Calculated properties

trigonal Pt3 S8 Sn1 [P-3m1, No. 164]; LDA; calculated smallest direct gap: 0.987 eV
tetragonal Al2 Sr1 Zn2 [I4/mmm, No. 139]; HSE06; electronic DOS in a window of about ±0.2 eV centered on the Fermi energy: 0.297 states/eV per atom
monoclinic Al2 N2 Zr1 [C2/m, No. 12]; r2SCAN+rVV10; volume: 11.6 Å³ per atom
monoclinic In1 N4 Sc2 Y1 [C2/m, No. 12]; PET-OMAD-S+D3(BJ) (machine-learned potential); enthalpy of formation: -1.57 eV per atom